Simulation summary

According to r²SCAN on HSE06 geometries, substitutional Pt on the Ga site (PtGa) in 3C-GaP (charge -2, spin 1/2, about Cs symmetry, nucleus: P with 3 Ga at 2.31 to 2.32 Å and 1 Pt at 2.33 Å, 2.33 Å from the atom with the most spin) (remark: the isotropic part lacks core polarization) has an isotropic ³¹P hyperfine coupling a of -8.01 MHz and an axial ³¹P hyperfine coupling b (A∥ = a + 2b) of 5.07 MHz.

According to r²SCAN on HSE06 geometries, Si on In's site next to a vacancy of In in zinc-blende InP [F-43m] (charge -1, spin 1/2, about C1 symmetry, nucleus: P with 4 In at 2.56 to 2.60 Å, 4.05 Å from the atom with the most spin) (remark: the isotropic part lacks core polarization) has an isotropic ³¹P hyperfine coupling a of 41.4 MHz and an axial ³¹P hyperfine coupling b (A∥ = a + 2b) of 15.8 MHz.